Calculated properties

formula & system & functional & remark & Hirshfeld charge on the Cr atom [e] & Hirshfeld charge on each carbonyl ligand [e] & Hirshfeld charge on the phosphine ligand [e] & Hirshfeld spin population on the Cr atom & Hirshfeld spin population on each carbonyl ligand & Hirshfeld spin population on the phosphine ligand \\
\hline
gaseous Cr(CO)4(PH3)⁺ & quartet, cation of: tetracarbonyl(phosphine)chromium & ωB97X-D3(BJ) & a ground state's spin is unsure & 0.29 & 0.10 & 0.30 & 2.63 & 0.07 & 0.10 \\